Simulation summary

baddeleyite-type hafnium(IV) oxide, pair made of the copper interstitial and an aluminum dopant on a hafnium site, in its lowest form at each charge / hybrid DFT (HSE06) (remark: not checked against measurements) / relaxation volume (charge +2, Fermi level at the valence band top) 1.3 Å³ / relaxation volume (charge +2, Fermi level at the conduction band bottom) 1.4 Å³ / slope of the formation energy with tensile biaxial strain in the (001) plane (charge +2, Fermi level at the valence band top) 49 meV/% / slope of the formation energy with tensile strain under uniaxial stress along [100] (charge +2, Fermi level at the valence band top) 14 meV/%